DFT results

At the GGA-PBEsol level, Hf0.5Zr0.5O2:(Gd,Ta) in the polar Pca2₁ phase, on 3.12% and 3.12% of cation sites respectively (fully relaxed, single Hf15Zr15GdTaO64 SQS) shows a mean static relative permittivity at constant strain of 24.6, a static dielectric constant along the long a axis at fixed strain of 21.6, a κ along b (static, fixed strain) of 27.2 and an εc at fixed strain (static, polar axis) of 25.0.
According to r2SCAN+rVV10 with PBEsol's Born charges and ε∞, rutile TiO2 with 1 Al for Ti and 1 Ta for Ti in 8 formula units (lowest arrangement found, (110) film clamped to the lattice of IrO2, space group Cm, the ideal rutile cell's axes a ≤ b, single domain at 0 K and fixed strain) (remark: this method missed its lab check; for one orientation of the dopants; the cell is polar, so this may be a frozen ferroelectric's response; undoped rutile TiO2 comes out much too soft) has an average static dielectric constant of 181, a zero-frequency dielectric constant for E ⊥ film plane of 93.6, a static dielectric constant along a of 165, a static permittivity εb of 165 and a static relative permittivity along the c axis of 211.
According to r²SCAN, t-phase HfO2 (P42/nmc) with 12.5% Al (cation-site basis) and 3.12% compensating O vacancies (O-site basis) (Hf28Al4O62 SQS supercell, one configuration, matched to the polar phase's (111) plane at +2% biaxial strain, own lowest-energy orientation) (remark: the same calculation in r2SCAN+rVV10 missed its lab check; the tetragonal cell is distorted, and is tetragonal only on average) has a mean static relative permittivity at constant strain of 26.7, a static relative permittivity perpendicular to the film plane, strain held fixed, 4-fold axis inclined about 55° to the normal of 24.3, a lowest principal static dielectric constant at constant strain of 18.2, an intermediate principal value of the clamped static dielectric tensor of 27.7 and an ε_max^S (static, largest principal value) of 34.2.
According to r²SCAN, the polar Pca2₁ phase of HfO2 with 6.25 cat.% Ti ((111) thin film under +1% biaxial strain, one quasirandom Hf30Ti2O64 supercell) (remark: not checked against measurements) has a mean static relative permittivity at constant strain of 25.1, an out-of-plane static dielectric constant at fixed strain of 24.0, a tr(ε∞)/3 of 4.82, a static dielectric constant along the long a axis at fixed strain of 21.3, a κ along b (static, fixed strain) of 27.3 and an εc at fixed strain (static, polar axis) of 26.7.
At the r2SCAN+rVV10 level, tetragonal (P42/nmc) ZrO2 with Ga on 12.5% of the cation sites and compensating vacancies on 3.12% of the O sites (clamped to the polar phase's (111) plane at +2% biaxial strain, in its own lowest orientation, one quasi-random Zr28Ga4O62 cell) (remark: this method missed its lab check; the tetragonal cell is distorted, and is tetragonal only on average) shows a mean static relative permittivity at constant strain of 30.5, a static relative permittivity perpendicular to the film plane, strain held fixed, 4-fold axis inclined about 55° to the normal of 31.4, a lowest principal static dielectric constant at constant strain of 21.7, an intermediate principal value of the clamped static dielectric tensor of 33.4 and an ε_max^S (static, largest principal value) of 36.2.
At the r²SCAN level, t-phase Hf0.5Zr0.5O2 (P42/nmc) with 9.38% Mg (cation-site basis) and 4.69% compensating O vacancies (O-site basis) (fully relaxed, single Zr15Hf14Mg3O61 SQS) (remark: the same calculation in r2SCAN+rVV10 missed its lab check; the tetragonal cell is distorted, and is tetragonal only on average) shows a mean static relative permittivity at constant strain of 35.8, a lowest principal static dielectric constant at constant strain of 20.5, an intermediate principal value of the clamped static dielectric tensor of 38.5 and an ε_max^S (static, largest principal value) of 48.4.
At the GGA-PBEsol level, O-deficient monoclinic HfO2 (P21/c) with 4.69% of O sites vacant and uncompensated (relaxed lattice, Hf32O61 simulation cell) (remark: not checked against measurements) shows a mean static relative permittivity at constant strain of 18.7, a tr(ε∞)/3 of 5.69, a lowest principal static dielectric constant at constant strain of 15.2, an intermediate principal value of the clamped static dielectric tensor of 19.4 and an ε_max^S (static, largest principal value) of 21.6.
At the HSE level, polar orthorhombic (Pca21) HfO2 with Ba on 6.25% of the cation sites and compensating vacancies on 3.12% of the O sites (fully relaxed, single Hf30Ba2O62 SQS) shows a mean static relative permittivity at constant strain of 22.0, a static dielectric constant along the long a axis at fixed strain of 20.6, a κ along b (static, fixed strain) of 21.9 and an εc at fixed strain (static, polar axis) of 23.7.
According to r2SCAN+rVV10, tetragonal (P42/nmc) Hf0.25Zr0.75O2 with uncompensated vacancies on 1.56% of the O sites (stress-free, one quasi-random Zr24Hf8O63 cell) (remark: this method missed its lab check) has a mean static relative permittivity at constant strain of 53.7, a lowest principal static dielectric constant at constant strain of 18.1, an intermediate principal value of the clamped static dielectric tensor of 69.0 and an ε_max^S (static, largest principal value) of 74.0.
At the GGA-PBEsol level, tetragonal (P42/nmc) ZrO2 with Ga on 6.25% of the cation sites and compensating vacancies on 1.56% of the O sites (clamped to the polar phase's (111) plane at +2% biaxial strain, in its own lowest orientation, one quasi-random Zr30Ga2O63 cell) (remark: the same calculation in r2SCAN+rVV10 missed its lab check; the tetragonal cell is distorted, and is tetragonal only on average; linear only in small fields) shows a mean static relative permittivity at constant strain of 50.6, a static relative permittivity perpendicular to the film plane, strain held fixed, 4-fold axis inclined about 55° to the normal of 36.0, a lowest principal static dielectric constant at constant strain of 20.6, an intermediate principal value of the clamped static dielectric tensor of 48.9 and an ε_max^S (static, largest principal value) of 82.3.
At the LDA level, rutile TiO2 ((111) film strained 50% of the way to the lattice of SnO2, space group Cc, the ideal rutile cell's axes a ≤ b, single domain at 0 K and fixed strain) (remark: the same calculation in r2SCAN+rVV10 missed its lab check; the cell is polar, so this may be a frozen ferroelectric's response; undoped rutile TiO2 comes out much too soft) shows an average static dielectric constant of 258, a zero-frequency dielectric constant for E ⊥ film plane of 318, a static dielectric constant along a of 155, a static permittivity εb of 155 and a static relative permittivity along the c axis of 463.
At the r²SCAN level, N-doped Pca2₁ Hf0.5Zr0.5O2 with N substituting on 3.12% of the anion sublattice and compensating O vacancies on 1.56% of O sites ((001) thin film under +2% biaxial strain, one quasirandom Hf16Zr16O61N2 supercell) (remark: not checked against measurements) shows a mean static relative permittivity at constant strain of 26.0, an out-of-plane static dielectric constant at fixed strain of 26.9, a tr(ε∞)/3 of 4.93, a static dielectric constant along the long a axis at fixed strain of 21.9, a κ along b (static, fixed strain) of 29.0 and an εc at fixed strain (static, polar axis) of 26.9.
According to r2SCAN+rVV10, monoclinic Hf0.5Zr0.5O2 (P21/c) alloyed with Ti at 6.25% of the metal sites (Hf15Zr15Ti2O64 SQS supercell, one configuration, matched to the polar phase's (111) plane at +2% biaxial strain, own lowest-energy orientation) (remark: not checked against measurements) has a mean static relative permittivity at constant strain of 21.3, a static ε^S33 in the film frame, long axis at ~55° and twofold axis at ~55° to the film normal, normal within the obtuse monoclinic angle of 22.2, a tr(ε∞)/3 of 5.00, a lowest principal static dielectric constant at constant strain of 17.3, an intermediate principal value of the clamped static dielectric tensor of 22.8 and an ε_max^S (static, largest principal value) of 23.7.
At the GGA-PBEsol level, polar orthorhombic (Pca21) HfO2 with Y on 6.25% of the cation sites and compensating vacancies on 1.56% of the O sites ((001) thin film under -1% biaxial strain, one quasirandom Hf30Y2O63 supercell) (remark: not checked against measurements) shows a mean static relative permittivity at constant strain of 21.5, an out-of-plane static dielectric constant at fixed strain of 22.5, a tr(ε∞)/3 of 5.07, a static dielectric constant along the long a axis at fixed strain of 19.1, a κ along b (static, fixed strain) of 22.9 and an εc at fixed strain (static, polar axis) of 22.5.
At the r²SCAN level, tetragonal (P42/nmc) Hf0.5Zr0.5O2 with Ge on 6.25% of the cation sites (clamped to the polar phase's (111) plane at +1% biaxial strain, in its own lowest orientation, one quasi-random Hf15Zr15Ge2O64 cell) (remark: the same calculation in r2SCAN+rVV10 missed its lab check; the tetragonal cell is distorted, and is tetragonal only on average) shows a mean static relative permittivity at constant strain of 35.6, a static relative permittivity perpendicular to the film plane, strain held fixed, 4-fold axis inclined about 55° to the normal of 38.9, a lowest principal static dielectric constant at constant strain of 19.5, an intermediate principal value of the clamped static dielectric tensor of 40.8 and an ε_max^S (static, largest principal value) of 46.5.
At the r2SCAN+rVV10 with PBEsol's Born charges and ε∞ level, SrSnO3 perovskite (single-domain (110) film, +2% biaxial epitaxial strain, Pnma, apc ≤ bpc, at 0 K and constant strain) (remark: not checked against measurements) shows an average static dielectric constant of 17.1, a zero-frequency dielectric constant for E ⊥ film plane of 15.5, a static dielectric constant along a of 16.3, a static permittivity εb of 16.3 and a static relative permittivity along the c axis of 18.6.